Calculated properties

* ordered Zr0.5Ti0.5Si, film, in (010) orientation,, thickness: approx. 14 Å, indexing: ordered cell: GGA-PBE vacuum work function 2.62 eV